DFT results

1. ordered HgS0.6Se0.4 (R3m, #160): Stillinger-Weber (force field) (remark: without LO-TO splitting) top zone-centre optical mode 342 cm^-1
2. ordered InP0.5As0.5 (P-4m2, #115), +2.25% (001) biaxial strain, out-of-plane dimension fixed: LDA (remark: without LO-TO splitting) top zone-centre optical mode 285 cm^-1